We ran HSE on the (001) C<sub>2</sub>HfN<sub>3</sub>Ti<sub>4</sub> surface (C2/m, #12) (slab thickness = 19.3 Å) and found that its calculated band gap is 0.00 eV.
We ran HSE on the (100) PtRhScSn surface (I-4m2, #119) (slab thickness = 6.3 Å) and found that its calculated band gap is 0.00 eV.
We ran rMS-RPBEl on a thin (110)-oriented layer of InNiY<sub>2</sub> (thickness t ≈ 7 Å (ordered-cell indices)) and found that its calculated band gap is 0.00 eV.
When the (001) Ag<sub>2</sub>GaZn<sub>8</sub> surface (C2/m, #12) (slab thickness = 12.7 Å) is calculated with HSE, the calculated band gap is 0.00 eV.
We ran HSE on the (11-20) Ag<sub>2</sub>CoCu<sub>3</sub> surface (P-3m1, #164) (slab thickness = 8.0 Å) and found that its calculated band gap is 0.00 eV.
When the (010) AgPdSr<sub>2</sub> surface (P2<sub>1</sub>/m, #11) (slab thickness = 9.2 Å) is calculated with HSE, the calculated band gap is 0.00 eV.
When a (0001)-oriented surface of Mg<sub>3</sub>BN<sub>3</sub> (magnesium boron nitride) (P6<sub>3</sub>/m, #176) (slab thickness = 11.2 Å) is calculated with GGA-PBEsol, the calculated band gap is 1.92 eV.
When a thin (11-20)-oriented layer of AgHfZn (ca. 9 Å thick, outermost silver exchanged for gold) is calculated with HISS, the calculated band gap is 0.00 eV.
We ran r²SCAN on the (11-20) Br<sub>6</sub>CsPbTl surface (P312, #149) (slab thickness = 11.3 Å) and found that its calculated band gap is 1.83 eV.
We ran GGA-PBEsol on AgCaS<sub>3</sub>Y (P2<sub>1</sub>/m, #11) and found that its calculated band gap is 0.76 eV.
We ran HSE on Au<sub>3</sub>Cu (P6<sub>3</sub>/mmc, #194) and found that its calculated band gap is 0.00 eV. Measurements on Au3Cu (ordered L1_2, Pm-3m) find a band gap of 0 eV (metallic, no gap).
We ran HSE on CrV<sub>11</sub> (Cmmm, #65) and found that its calculated band gap is 0.00 eV.
We ran HSE on F<sub>6</sub>Li<sub>2</sub>Te (P-31m, #162) and found that its calculated band gap is 5.46 eV.
We ran rev-vdW-DF2 on a thin (100)-oriented layer of BiCa<sub>2</sub>Pd<sub>2</sub> (thickness t ≈ 8 Å (ordered-cell indices)) and found that its calculated band gap is 0.00 eV.
We ran WC on the (101) AgRh<sub>2</sub>Zn<sub>3</sub> surface (P4/mmm, #123) (slab thickness = 11.5 Å) and found that its calculated band gap is 0.00 eV.
When the (010) surface of Zr2Pt2Ga (C2/c) (11.2 Å film) is calculated with HSE12, the calculated band gap is 0.00 eV.